First-principles data

Compound, Symmetry, Theory, Refractive index at 589 nm
Fr2AgAuCl6, I4/mmm, r²SCAN+rVV10 shifted to the HSE06 gap, 1.92